DFT results

Within Stillinger-Weber (force field), HgZn3S3Te (R3m) is found to have a volume of 23.0 Å³ per atom.
Within HISS, PdW (P4/nmm) is found to have a calculated band gap of 0.00 eV.
Within PET-OMAD-S (machine-learned potential), BiInKCs (R3m) is found to have a bulk modulus of 9 GPa.
CCl3F3Si (C2/m) was studied in r2SCAN+rVV10, where its energy of formation equals -1.60 eV per atom.